At the HSE06 hybrid DFT level, NaBa8Ag7Te8F8 (space group I-4m2, #119) shows a calculated band gap of 2.6 eV.
According to HSE06 hybrid DFT, MgAl2GeN4 (space group I-42m) has a calculated band gap of 4.7 eV.
According to r2SCAN meta-GGA, Mg2PdAl3 (space group R-3m, #166) has a calculated band gap of 0.0 eV.
According to HSE06 hybrid DFT, (CH7N4)(C3H2O5N5) (space group P-1, #2) has a calculated band gap of 2.7 eV.